Calculated properties

Q: What does harmonic transition-state theory on optB88-vdW//rev-vdW-DF2 give for the reaction Si2H6* → 2 SiH3* on Si-terminated tetragonal MoSi2(112) precovered with 12.1 O per nm² (1.24 nm² of surface per periodic cell) (remark: the same calculation in rev-vdW-DF2 missed its lab check on clean surfaces' barriers; the layer has a lower arrangement that the search missed; the surface itself rearranges; the layer rearranges into a lower form than its reference; may include a further rebuilding of the surface; only an estimate, as no saddle converged)?
A: The log10 of the reactive sticking probability at 300 °C, assuming no blocking by the layer is -17.3.

Q: What does hybrid DFT (HSE06) give for a regular Ga-O bond near the interface of amorphous HfO2 on amorphous InGaZnO4 (1.4 Å into the amorphous InGaZnO4 from interface 1, total charge 0, reaction: among the atoms of Ga-O + H2, a step that breaks Ga-H, Ga-H and O-H and forms Ga-H, Ga-H and O-H) (remark: one path at one site in one model; not checked against measurements)?
A: The energy of the initial state with respect to the neutral site plus free H₂ is 1.00 eV and the formation energy of the final state from the neutral site and gas-phase H₂ is 0.59 eV.

Task: estimate the LAK on r2SCAN geometries result for an In atom (neighbours O at 2.01, 2.08 and 2.08 Å; H at 1.83 Å; nearest metal Ga at 3.17 Å; 1.83 Å from the defect) at an O vacancy holding one H (charge -1; as H on metal; the missing O was bonded to 2 In and 2 Zn; nearest metals In at 2.1 Å, Zn at 2.2 Å, Zn at 2.3 Å, In at 2.4 Å and In at 2.8 Å) in non-crystalline In–Ga–Zn oxide with [In]:[Ga]:[Zn] = 4:2:3 (remark: such values missed their lab check, which had only other elements; a learned potential made the glass; it may ionize in a larger cell; metals trap two of the electrons, and in HSE06 such forms are almost never as stable as charge +1; the sign means little, as η is near 1).
Answer: ¹¹⁵In quadrupole coupling C_Q (eQV_zz/h) -150 MHz and electric-field-gradient (EFG) asymmetry η 0.88

Task: estimate the HSE06 on r2SCAN geometries result for an O atom (neighbours Ga at 1.81 Å (which has 4 O), Ga at 1.82 Å (3 O); 3.04 Å from the defect) at an O vacancy holding one H (charge 0; as H on metal; the missing O was bonded to 1 Ga and 3 Zn; nearest metals Zn at 1.4 Å, Ga at 1.8 Å, Ga at 3.2 Å, Zn at 3.4 Å and Ga at 3.6 Å) in non-crystalline In–Ga–Zn oxide with [In]:[Ga]:[Zn] = 1:3:2 (remark: not checked against measurements; a learned potential made the glass; this form is never the stable one in HSE06).
Answer: Fermi contact coupling A_iso of ¹⁷O -11.7 MHz, ¹⁷O HFC tensor principal value of least magnitude -1.5 MHz, ¹⁷O hyperfine principal value (intermediate in magnitude) -2.0 MHz and largest-magnitude principal value of the ¹⁷O hyperfine tensor -31.8 MHz

Task: estimate the r2SCAN+rVV10 result for the etch step ClF3(g) → ClF2 (on 1 Ge) + F (on 1 Ge) (ClF3 breaking its Cl-F bond) on clean Ge(100)-p(2×2) surface with buckled dimers (computational cell spanning 1.28 nm² in the surface plane) (remark: not checked against measurements).
Answer: reaction energy ΔEr (product relative to isolated reactants) -5.45 eV

Task: estimate the transition-state theory on rev-vdW-DF2//r2SCAN+rVV10 result for the reaction Mo(C6H6)2 → Mo(C6H6)* + C6H6 on OH-terminated amorphous SiO₂ (4.1 OH nm⁻²) (10 Pa gas pressure, 1.45 nm² cell) (remark: this method missed its lab check on sticking probabilities; a lower path may exist; one patch of a glass that a learned potential made; the products lie above the transition state; the slab has a lower form; with estimated vibrations).
Answer: log10(k/s⁻¹) from the adsorbed state at 250 °C -2.8

Q: What does DFT (r2SCAN) give for an O atom (bonded to 2 Ga and 1 Zn at 1.79 to 2.02 Å) in non-crystalline In–Ga–Zn oxide with [In]:[Ga]:[Zn] = 2:2:1 (pristine, quenched model 7) (remark: such values missed their lab check; a learned potential made the glass)?
A: The nuclear quadrupole coupling constant C_Q of ¹⁷O is 5.34 MHz and the electric-field-gradient (EFG) asymmetry η is 0.44.

Task: estimate the PBEsol (partly with r2SCAN force constants) + T-matrix and Boltzmann transport result for interstitial hydrogen (Hᵢ) in beta-Ga₂O₃ (defect charge +1, concentration 1e20 cm⁻³, carrier-phonon scattering not included) (remark: the same calculation in r2SCAN missed its lab check on dopants that give free carriers; the defect's scattering is probably a little low; rough, as an atom is too loosely held to be harmonic).
Answer: average inverse relaxation time for phonon-defect scattering at 1.5 THz 1.5 ns⁻¹, average inverse relaxation time for phonon-defect scattering at 2 THz 48 ns⁻¹, average inverse relaxation time for phonon-defect scattering at 3 THz 19 ns⁻¹, average inverse relaxation time for phonon-defect scattering at 4 THz 35 ns⁻¹ and average inverse relaxation time for phonon-defect scattering at 6 THz 54 ns⁻¹

Q: What does PBEsol on HSE06 geometries give for Fe on Si's site in 4H-SiC (space group P63mc) (4H polytype, charge +1, spin 3/2, on the hexagonal site of Si, about C3v symmetry, nucleus: C with 4 Si at 1.88 to 1.90 Å, 4.77 Å from the atom with the most spin, mean of 3 alike) (remark: the ground state is unsure; not a gapped ground state in this method)?
A: The ¹³C isotropic hyperfine parameter a_iso is 2.91 MHz, the dipolar ¹³C hyperfine coupling constant T (A∥ = a_iso + 2T) is -0.24 MHz and the atomic spin population (Voronoi partitioning) is 0.007 electrons.

Q: What does r2SCAN+rVV10 give for the etch step (*Ge)(*Si)(*SiH)SiH + F2(g) → (*Si)(*SiH)SiHF + *GeF (F2 breaking the Si-Ge back bond; Ge in place of one of the site's Si neighbours) on (2×1) Si(100) with H on every dimer atom, one each (simulation cell with a 1.18 nm² cross-section parallel to the surface)?
A: The ΔE_ZPE for the reaction, from isolated reactants to product is 0.06 eV.

Q: What does ωB97X-D3(BJ) give for the ligand-exchange pathway from HfF₄ + TiCl₄ to HfClF₃ + TiCl₃F in the gas phase?
A: The ΔSr(T = 298 K, P = 1 bar) is 23.6 J/(mol K) and the reaction zero-point energy change ΔE_ZPE is 0.5 kJ mol⁻¹.

Task: estimate the RPBE//rev-vdW-DF2 result for a layer of atomically adsorbed fluorine on the Si termination of ZrSi₂(021) (axis convention c < a < b) (0.92 nm² of surface per periodic cell) (remark: not checked against measurements; the surface itself rearranges).
Answer: adlayer formation energy per adsorbate at 6.6/nm², with gas-phase F₂ as the reference state -3.81 eV, adlayer formation energy per adsorbate at 10.9/nm², with gas-phase F₂ as the reference state -3.74 eV and adlayer formation energy per adsorbate at 13.1/nm², with gas-phase F₂ as the reference state -3.70 eV